With r2SCAN+SOC, we obtain for Sr2Bi2O7 in Imma a spin splitting of the valence band of 0.00 meV, a VB spin-splitting coefficient α of 0.00 eV Å, a SOC-induced conduction-band spin splitting of 0.00 meV and a linear spin-splitting coefficient of the conduction band of 0.00 eV Å.
With r2SCAN+SOC, we obtain for BaZr(BO3)2 in R-3 a spin splitting of the valence band of 0.00 meV, a VB spin-splitting coefficient α of 0.00 eV Å, a SOC-induced conduction-band spin splitting of 0.00 meV and a linear spin-splitting coefficient of the conduction band of 0.00 eV Å.
Calculations on C10H5F5Fe in P21/m with r2SCAN+SOC yield a spin splitting of the valence band of 0.00 meV, a VB spin-splitting coefficient α of 0.00 eV Å, a SOC-induced conduction-band spin splitting of 0.00 meV and a linear spin-splitting coefficient of the conduction band of 0.00 eV Å.
Calculations on Rb2PdS2 in Immm with r2SCAN+SOC yield a spin splitting of the valence band of 0.00 meV, a VB spin-splitting coefficient α of 0.00 eV Å, a SOC-induced conduction-band spin splitting of 0.00 meV and a linear spin-splitting coefficient of the conduction band of 0.00 eV Å.
With r2SCAN+SOC, we obtain for P4O6 in P21/m a spin splitting of the valence band of 0.00 meV, a VB spin-splitting coefficient α of 0.00 eV Å, a SOC-induced conduction-band spin splitting of 0.00 meV and a linear spin-splitting coefficient of the conduction band of 0.00 eV Å.
Calculations on CdTe in P6422 with r2SCAN+SOC yield a spin splitting of the valence band of 25 meV, a VB spin-splitting coefficient α of 0.59 eV Å, a SOC-induced conduction-band spin splitting of 0.00 meV and a linear spin-splitting coefficient of the conduction band of 0.11 eV Å.
With r2SCAN+SOC, we obtain for Ca2PbZrO6 in R3 a spin splitting of the valence band of 13 meV and a SOC-induced conduction-band spin splitting of 0.00 meV.
Calculations on Rb6PoO6 in R-3 with r2SCAN+SOC yield a spin splitting of the valence band of 0.00 meV, a VB spin-splitting coefficient α of 0.00 eV Å, a SOC-induced conduction-band spin splitting of 0.00 meV and a linear spin-splitting coefficient of the conduction band of 0.00 eV Å.
Calculations on CuZnCl3 in C2/m with r2SCAN+SOC yield a spin splitting of the valence band of 0.00 meV, a VB spin-splitting coefficient α of 0.00 eV Å, a SOC-induced conduction-band spin splitting of 0.00 meV and a linear spin-splitting coefficient of the conduction band of 0.00 eV Å.
Calculations on TaVO5 in P21/c with r2SCAN+SOC yield a spin splitting of the valence band of 0.00 meV, a VB spin-splitting coefficient α of 0.00 eV Å, a SOC-induced conduction-band spin splitting of 0.00 meV and a linear spin-splitting coefficient of the conduction band of 0.00 eV Å.
With r2SCAN+SOC, we obtain for CsRbPtF6 in P-31c a spin splitting of the valence band of 0.00 meV, a VB spin-splitting coefficient α of 0.00 eV Å, a SOC-induced conduction-band spin splitting of 0.00 meV and a linear spin-splitting coefficient of the conduction band of 0.00 eV Å.
With r2SCAN+SOC, we obtain for ZnB9N in R-3m a spin splitting of the valence band of 0.00 meV, a VB spin-splitting coefficient α of 0.00 eV Å, a SOC-induced conduction-band spin splitting of 0.00 meV and a linear spin-splitting coefficient of the conduction band of 0.00 eV Å.
With r2SCAN+SOC, we obtain for PbAlO(AsO4) in C2/c a spin splitting of the valence band of 0.00 meV, a VB spin-splitting coefficient α of 0.00 eV Å, a SOC-induced conduction-band spin splitting of 0.00 meV and a linear spin-splitting coefficient of the conduction band of 0.00 eV Å.
With r2SCAN+SOC, we obtain for GaSbO4 in P21/c a spin splitting of the valence band of 0.00 meV, a VB spin-splitting coefficient α of 0.00 eV Å, a SOC-induced conduction-band spin splitting of 0.00 meV and a linear spin-splitting coefficient of the conduction band of 0.00 eV Å.
Calculations on C31H16BF13N2 in P1 with r2SCAN+SOC yield a spin splitting of the valence band of 0.00 meV and a SOC-induced conduction-band spin splitting of 0.00 meV.
With r2SCAN+SOC, we obtain for Cs2WBr4F2 in I4/mmm a spin splitting of the valence band of 0.00 meV, a VB spin-splitting coefficient α of 0.00 eV Å, a SOC-induced conduction-band spin splitting of 0.00 meV and a linear spin-splitting coefficient of the conduction band of 0.00 eV Å.